adsorbate-free Ir (111) facet, N atom (bonded to O, and to 3 Ir of the surface) of intact adsorbed NO, adsorbed at a surface density of 0.98 × 10¹⁴ per cm²; PBEsol ΔSCF on r2SCAN+rVV10 geometries; nitrogen 1s electron binding energy below the Fermi level after calibration against a single experimental peak: 400.76 eV
bare Ru(0001), MoCl5 adsorbed on a full inhibitor layer of butylphosphonic acid (bound by BuPO3H2 → PC4H10O3* + ½ H2; 5.7 per nm²), 1.57 nm² cell, gas at 10 Pa; transition-state theory on r2SCAN+rVV10 (remark: not checked against measurements; each molecule is taken to wait as the bound ion; the adsorbed precursor is ionized, so this holds only at about one per cell; the reference layer relaxed to a lower form; with estimated vibrations); base-10 logarithm of the equilibrium fractional coverage of the intact adsorbate at 400 °C, without reactions: -0.2
electron attachment to an isolated C3F3 molecule with dissociation into neutral CF2 and the C2F⁻ anion, parent molecule: trifluoropropargyl radical; r2SCAN-D4//ωB97X-D3(BJ) (remark: not checked against measurements); 0 K thermochemical limit for the reaction: 1.45 eV
threefold-coordinated N with a dangling bond (bonded to two Ga and one Al) near SiO2/Al0.25Ga0.75N interfaces on polar Al0.25Ga0.75N faces, 0.8 Å into the Al0.25Ga0.75N from interface 2, the N face, (000-1), of Al0.25Ga0.75N against SiO2, total charge 0, reaction: N• + H2 → N-H + H; r²SCAN (remark: one path at one site in one model; the start is hardly a minimum; the reactants have a lower arrangement; only H's modes are counted; not checked against measurements); ZPE correction to E_a,fwd with ordinary hydrogen (protium): -0.036 eV; zero-point correction to the forward migration or reaction barrier for ²H: -0.025 eV; ZPVE correction to the reverse reaction barrier with H: -0.028 eV; zero-point contribution to the barrier of the back reaction with deuterium: -0.020 eV; ZPE correction to the reaction energy (H): -0.007 eV; ΔZPE of reaction for D: -0.005 eV